{"formula": "CdMgSeTe", "sg": "Pmm2", "xc": "DFT-LDA", "me* [m₀]": 0.11}
{"formula": "MoWS2Se2", "sg": "P-6m2", "xc": "rev-vdW-DF2", "me* [m₀]": 0.64}